DFT results

## clean Cu(111) vs. amorphous SiO₂ with 4.1 OH/nm², initial uptake of trichloro(cyclopentadienyl)hafnium after the inhibitor acetylacetone (enol) (100 Pa; a full layer wherever it stays), precursor pressure at the surface 10 Pa
transition-state theory on optB88-vdW//r²SCAN+rVV10 (no better than guessing on published processes) results
remark: r2SCAN+rVV10 missed its lab check on sticking probabilities; first steps on ideal surfaces, not a film's selectivity; one patch of a glass that a learned potential made; the limits are for a further step that takes 1 s or no time; the slab has a lower form; this approach missed its lab check on selectivity; uptake on Cu(111) is rough; uptake on SiO2 may be too low
lower limit of log10 of the uptake-rate ratio Cu(111)/SiO₂ at 150 °C: -8.7
lower limit of log10 of the uptake-rate ratio Cu(111)/SiO₂ at 250 °C: -9.6
lower limit of log10 of the uptake-rate ratio Cu(111)/SiO₂ at 350 °C: -9.9
upper limit of log10 of the uptake rate on Cu(111) over that on SiO₂ at 150 °C: 0.1
upper limit of log10 of the uptake rate on Cu(111) over that on SiO₂ at 250 °C: 0.7
upper limit of log10 of the uptake rate on Cu(111) over that on SiO₂ at 350 °C: 1.0